Formula & Space group & Theory & Volume [Å3/atom] \\
\hline
AlAuSeS & Pma2 & PET-OMat-S+D3(BJ) (machine-learned potential) & 23.2 \\